formula, space group, case, theory, remark, γ_surf [J/m²], experiment
K2Au3, Immm, "(100) surface, 9.7 Å film", optB86b-vdW, doubtful: it includes the strain energy of another functional's geometry, 0.50, -
TiN, -, "(001)-oriented surface, 19.1 Å film", CHGNet 0.3.0 (machine-learned potential), -, 0.79, -
ZnMg3O4, "I4/mmm, tetragonal", "(100)-oriented surface, 6.4 Å film", rigid-ion Morse (force field), -, 1.08, -
NbMo2, P-3m1, "(0001) surface, 14.0 Å film", revPBE, doubtful: it includes the strain energy of another functional's geometry, 2.96, -
NiPd2IrGe2, "P-4m2, tetragonal", "(001)-oriented surface, 19.1 Å film", PET-OMat-S (machine-learned potential), -, 1.08, -
beta-Ag2Te, P21/c, "(001) surface, 7.7 Å film", PET-OMat-S (machine-learned potential), -, 0.06, -
NbTiC2, "R-3m, rhombohedral", "(11-20)-oriented surface, 7.7 Å film", PBEsol, -, 3.68, -
hcp Cu, P63/mmc, "(0001) surface, 4.1 Å film", SevenNet-0 (machine-learned potential), -, 1.30, Cu (Fm-3m): mean surface energy 1.725 J/m² (crystal-vapour)
zinc-blende GaBi, F-43m, "(110) surface, 13.4 Å film", PET-OMat-S (machine-learned potential), -, 0.31, -
In4GaSb5, R3m, "(11-20) surface, 7.0 Å film", PBE+D3(BJ), doubtful: it includes the strain energy of another functional's geometry, 0.54, -
BiSeCl, "Pnma, orthorhombic", "(001)-oriented surface, 11.2 Å film", PET-OMat-S (machine-learned potential), -, 0.07, -
Cu3Co, "C2/c, monoclinic", "(001)-oriented surface, 7.0 Å film", MACE-MPA-0 (machine-learned potential), -, 1.59, -
hexagonal close-packed Ti, -, "(10-10)-oriented surface, 15.1 Å film", LDA, doubtful: it includes the strain energy of another functional's geometry, 2.33, Ti (P63/mmc): mean surface energy 1.7 J/m²
YNbO4, P2/c, "(001) surface, 10.5 Å film", SCAN, doubtful: it includes the strain energy of another functional's geometry, 1.09, -
Pd2GeSi, "Pmc2_1, orthorhombic", "(010)-oriented surface, 18.8 Å film", optB86b-vdW, doubtful: it includes the strain energy of another functional's geometry, 1.77, -
MgGeO3, C2/m, "(001) surface, 5.7 Å film", PBE, -, 0.95, -